Calculated properties

Calculations on Cr3Si (Pm-3n) with SCAN yield a mean density of states in a window of roughly ±0.4 eV centred on E_F of 0.650 states/eV per atom.

With DFT-r2SCAN, we obtain for a neutral O interstitial in Cu3Se2 (Cm) (30-atom cell) a mean density of states in a window of roughly ±0.4 eV centred on E_F of 0.528 states/eV per atom.

With DFT-PBE, we obtain for tetragonal YBa2Cu3O6 (P4/mmm) (remark: doubtful) a mean density of states in a window of roughly ±0.4 eV centred on E_F of 0.266 states/eV per atom.

With SCAN, we obtain for cubic FeW3 (Fm-3m) a mean density of states in a window of roughly ±0.4 eV centred on E_F of 0.594 states/eV per atom, a DOS spin polarization near E_F of 21.57 % and a maximum atom-resolved spin moment of 2.333 Bohr magnetons.

With RPBE+U, we obtain for O substituting for N in NbMoCN (R3m) (25% O) a mean density of states in a window of roughly ±0.4 eV centred on E_F of 0.397 states/eV per atom.

Calculations on neutral interstitial O in A15 Mo3Os (Pm-3n) (periodic cell with 32 atoms) with DFT-r2SCAN yield a mean density of states in a window of roughly ±0.4 eV centred on E_F of 0.847 states/eV per atom.

With DFT-PBEsol, we obtain for Mn substituting for Co (site 1 of 5) in Fe3Co5Pt8 (Amm2) (20% Mn) a mean density of states in a window of roughly ±0.4 eV centred on E_F of 1.020 states/eV per atom, a DOS spin polarization near E_F of -38.21 %, a total magnetization of the cell of 22.36 Bohr magnetons and a maximum atom-resolved spin moment of 3.340 Bohr magnetons.

With DFT-PBEsol, we obtain for a neutral S vacancy (next to 1 Cu and 3 Zr) in tetragonal LiCuZr4S8 (I-4m2) (periodic cell with 28 atoms) (remark: doubtful: the average over energy may be far from the value at the Fermi level itself, and can even change the other way) a mean density of states in a window of roughly ±0.4 eV centred on E_F of 0.447 states/eV per atom.

Calculations on the (100) surface of TiGeSi (Fdd2) (6.1 Å film) with DFT-PBEsol yield a mean density of states in a window of roughly ±0.4 eV centred on E_F of 0.786 states/eV per atom.

With rev-vdW-DF2, we obtain for trigonal MoSi2C3 (P3m1) a mean density of states in a window of roughly ±0.4 eV centred on E_F of 0.276 states/eV per atom.

Calculations on a neutral Mo vacancy (site 3 of 5) in WMo7N8 (Cm) (32-atom cell) with SCAN yield a mean density of states in a window of roughly ±0.4 eV centred on E_F of 0.428 states/eV per atom.

With DFT-PBE, we obtain for trigonal Fe5Co (P-3m1) ((0001) biaxial strain ε = -0.8% (a {111} plane of the underlying cubic structure)) a mean density of states in a window of roughly ±0.4 eV centred on E_F of 1.539 states/eV per atom, a DOS spin polarization near E_F of 4.45 % and a maximum atom-resolved spin moment of 2.064 Bohr magnetons.

With DFT (LDA), we obtain for Ga2InAsSb2 (P3m1) a mean density of states in a window of roughly ±0.4 eV centred on E_F of 0.098 states/eV per atom.

Calculations on a MnP-type palladium monogermanide(010) slab (5.3 Å thin film) with DFT-PBEsol yield a mean density of states in a window of roughly ±0.4 eV centred on E_F of 0.437 states/eV per atom.

With DFT-r2SCAN, we obtain for L10 PtPd (P4/mmm) (under -0.75% of biaxial strain in the (001) plane) (remark: doubtful) a mean density of states in a window of roughly ±0.4 eV centred on E_F of 1.509 states/eV per atom.

With DFT-PBE, we obtain for trigonal ordered CoTa0.5Nb2.5S6 (P321) a mean density of states in a window of roughly ±0.4 eV centred on E_F of 0.482 states/eV per atom.